Simulation summary

r2SCAN gives CdTe (space group F-43m) (under uniaxial compression along [100], all other stress components relaxed) (remark: past the first instability in r2SCAN) an interatomic distance of the most elongated Cd-Te neighbor pair at 30% strain in compression of 2.854 Å.